First-principles data

According to transition-state theory with Eckart tunneling on CCSD(T)//ωB97X-D3(BJ), the protonolysis reaction SiF4(g) + HN(CH3)2(g) → SiF3N(CH3)2(g) + HF(g) (remark: the same calculation in ωB97M-V missed its lab check on rates) has a log10 k at 100 °C (high-pressure limit, k in cm³ molecule⁻¹ s⁻¹) of -27.9, a log10 k at 200 °C (high-pressure limit, k in cm³ molecule⁻¹ s⁻¹) of -25.0, a log10 k at 300 °C (high-pressure limit, k in cm³ molecule⁻¹ s⁻¹) of -23.1 and a log10 k at 400 °C (high-pressure limit, k in cm³ molecule⁻¹ s⁻¹) of -21.7.
According to LAK with a full core hole on r2SCAN geometries, the O atom (of those within 4 Å) whose 1s level changes most at an O vacancy (charge +2) in In-Ga-Zn oxide (amorphous, 1:1:4 metal atomic ratio) (remark: such values missed their lab check; a learned potential made the glass; some sites include a lasting rearrangement of the glass) has a mean O K-edge absorption onset over the 4 sites bonded to 4 Zn (cross-section threshold 0.25 Mb, 1 eV broadening, calibrated to the measured ZnO peak) of 531.75 eV, a centre of gravity of the oxygen K-edge absorption spectrum over 528–548 eV, with 1 eV broadening and calibration to the measured peak of ZnO, averaged across 24 sites of 538.39 eV, a lowest O K-edge XAS centroid among 24 sites (528–548 eV window, 1 eV broadening, aligned to the experimental peak of ZnO) of 537.79 eV, a max E_centroid across 24 sites for O K-edge XAS (528–548 eV, 1 eV broadening, calibrated on the measured ZnO peak) of 538.83 eV, an O K-edge centroid scatter (1σ, 24 sites) of 0.23 eV and a centroid of the O K-edge X-ray absorption spectrum from 528 to 548 eV, broadened by 1 eV, aligned to the experimental peak of ZnO and averaged over the 4 O sites coordinated by 1 Ga and 3 Zn of 538.46 eV.
At the HSE06 ΔSCF on r2SCAN geometries level, an O atom (neighbours Ga at 1.82 Å (which has 4 O), Zn at 1.93 Å (3 O), In at 2.11 Å (6 O)) in In-Ga-Zn oxide (amorphous, 1:4:1 metal atomic ratio) (pristine structure from quench run 4) (remark: not checked against measurements; a learned potential made the glass) shows an O 1s chemical shift in binding energy, referenced to the average of all O sites in the defect-free film of -0.54 eV.
According to PBEsol + defect scattering theory, a N interstitial defect neighboring the Li vacancy in Al3Li [Pm-3m, #221] (remark: not checked against measurements) has a dilute-limit defect resistivity per at.% of 9.34 μΩ cm per at.%.
According to DD-PBE0 on HSE06 geometries, a Pd atom occupying a Zr lattice site in m-zirconium(IV) oxide (charge +1, spin 1/2, about C1 symmetry, nucleus: O with 3 Zr at 2.05 to 2.21 Å, 2.76 Å from the atom with the most spin) (remark: a lower, rearranged state exists) has a ¹⁷O isotropic hyperfine coupling constant of -8.27 MHz, an anisotropic ¹⁷O hyperfine coupling constant b (A∥ = a + 2b) of -8.55 MHz and a N↑ − N↓ in the atom's Voronoi cell of 0.049 electrons.
At the DD-PBE0 on HSE06 geometries level, a Ca atom occupying an Al lattice site in alpha-aluminum(III) oxide (charge 0, spin 1/2, about C1 symmetry, nucleus: Al with 6 O at 1.80 to 2.15 Å, 1.86 Å from the atom with the most spin) (remark: the isotropic part lacks core polarization) shows a ²⁷Al Fermi contact coupling A_iso of -26.9 MHz and a ²⁷Al anisotropic hyperfine constant b (A∥ = a + 2b) of 0.63 MHz.
At the r2SCAN+rVV10 on rescaled rev-vdW-DF2 geometries level, the Al-terminated Al3Ta(110) surface with one Al atom at 5.3 Å depth replaced by Rh (remark: the same calculation in rev-vdW-DF2 missed its lab check on pure metals) shows a formation energy of substitutional Rh on the Al site (referenced to the elemental solids) of -0.04 eV.
According to r2SCAN meta-GGA, a substitutional In atom neighboring a Ni interstitial defect in c-elemental silicon (ground-state configuration in each charge state) has a lowest principal value of the force dipole tensor at defect charge q = 0 (positive when it dilates the crystal) of 4.1 eV, a middle principal value of the elastic dipole tensor P_ij at q = 0 (positive = expands the crystal) of 12.0 eV and a maximum eigenvalue of the elastic dipole tensor P_ij for q = 0 (positive = expansive) of 14.4 eV.